With r2SCAN+rVV10, we obtain for triclinic C16H16O14U [P-1] a formation enthalpy of -0.84 eV atom⁻¹.

Calculations on hexagonal Ba4Au3Ge5 [P-6m2] with r²SCAN yield a formation enthalpy of -0.68 eV atom⁻¹.

With r²SCAN, we obtain for tetragonal TiMnCo2Ir2Al2 [P-4m2] a formation enthalpy of -0.77 eV atom⁻¹.

Calculations on Rb2UCl4F2 [C2/m] with r2SCAN+U yield a formation enthalpy of -2.72 eV atom⁻¹.